First-principles data

r²SCAN predicts that an O atom (bonded to 2 In, 1 Ga and 1 Zn; 3.71 Å from the defect) at interstitial H (charge +1; as a hydroxyl; nearest metals Zn at 2.6 Å, In at 2.6 Å, In at 2.7 Å, Ga at 3.4 Å and Ga at 3.4 Å) in a-InGaZnO4 obtained at a quenching rate of 270 K ps⁻¹ (remark: not checked against measurements; a learned potential made the glass; without the cell's charged background, about 0.2 eV higher per unit of positive charge; with the core hole its sign may differ) has an initial-state contribution to the O 1s binding energy shift from the average over O atoms in the defect-free film of 0.18 eV and a change in the atom's initial-state O 1s binding energy on introducing the defect of 0.11 eV.